Calculated properties

The etch step (*Si)3CH + HF(g) + HF(g) → (*Si)3CF + HF(g) + H2(g) (HF replacing H, with a second HF as the proton's relay) on (0001̄)-oriented 4H-SiC in which every outermost carbon atom carries one hydrogen atom (cell area 0.98 nm²) was studied in HSE06-D3(BJ)//r²SCAN+rVV10 (remark: not checked against measurements; on the hexagonally stacked one of this polytype's two terraces), where its energy change on co-adsorbing the two unreacted molecules (negative means bound) equals -0.52 eV and its reaction energy ΔEr (free reactants → free products) equals 1.56 eV.
Within r²SCAN+rVV10, the etch step (*N)SiF3 + HF(g) + H2O(g) → *NH + H2O(g) + SiF4(g) (HF breaking the last Si-N back bond, with H2O as the proton's relay; once the site has reacted with 2 HF; the site also has a dative bond to *NH2) on Si₃N₄ (amorphous, surface NH₂: 4.3 nm⁻², surface NH: 4.3 nm⁻²) (initial coordination shell of Si: three F at 1.61, 1.61 and 1.63 Å, two N at 1.72 and 2.15 Å, rupture of the 1.72 Å bond, supercell area 1.16 nm²) (remark: not checked against measurements; one patch of a glass that a learned potential made; one site of one small amorphous model; the surface is metastable, as it has a lower form) is found to have an energy change on co-adsorbing the two unreacted molecules (negative means bound) of -1.36 eV.
Within HSE06-D3(BJ)//r²SCAN+rVV10 with a ωB97M-V cluster correction, the etch step (*O)3SiF + HF(g) + HF(g) → (*O)2SiF2 + *OH + HF(g) (HF breaking the Si-O back bond, with a second HF as the proton's relay) on hydroxylated α-quartz SiO₂(101̄0) with 7.6 vicinal silanols nm⁻² (cell area 1.31 nm²) (remark: not checked against measurements; the reference surface relaxed to a lower form) is found to have an energy change on co-adsorbing the two unreacted molecules (negative means bound) of -1.23 eV, a reaction energy ΔEr (free reactants → free products) of 0.15 eV and a reaction energy from separated reactants to adsorbed products of -0.10 eV.
Within RPBE//r²SCAN+rVV10, the etch step *Ta + *OH + HF(g) + NH3(g) → *Ta-F + H2O(g) + NH3(g) (HF turning OH into H2O, with NH3 as the proton's relay) on amorphous Ta₂O₅ slab terminated with OH at an areal density of 4.7 nm⁻² (at a site with one Ta that starts bonded to O at 1.88, O at 1.89, O at 1.90, O at 1.91 and O at 2.05 Å, 1.27 nm² cell) (remark: not checked against measurements; one patch of a glass that a learned potential made; the surface is metastable, as it has a lower form) is found to have an energy change on co-adsorbing the two unreacted molecules (negative means bound) of -0.98 eV, a reaction energy ΔEr (free reactants → free products) of -0.49 eV, a ΔEr for the most favorable site identified (isolated reactants → isolated products) of -0.61 eV and a reaction energy from separated reactants to adsorbed products of -1.21 eV.
Within r²SCAN+rVV10, the etch step (*Si)2Si(OH)2 + H2O(g) + H2O(g) → (*Si)Si(OH)3 + *SiH + H2O(g) (H2O breaking the Si-Si back bond, with a second H2O as the proton's relay; once the site has reacted with 1 H2O) on H-terminated Si₀.₅Ge₀.₅(100)-(2×1) with one H per dimer atom (central Si, starting bonds to O/O/Si/Si = 1.64/1.65/2.36/2.36 Å, dissociation of the 2.36 Å bond, 1.22 nm² per cell) (remark: not checked against measurements; one random arrangement of the alloy) is found to have an energy change on co-adsorbing the two unreacted molecules (negative means bound) of -1.11 eV, a reaction energy ΔEr (free reactants → free products) of -0.87 eV, a ΔEr for the most favorable site identified (isolated reactants → isolated products) of -0.94 eV, a reaction energy from separated reactants to adsorbed products of -1.22 eV and an energy required to desorb the volatile reaction product of 0.35 eV.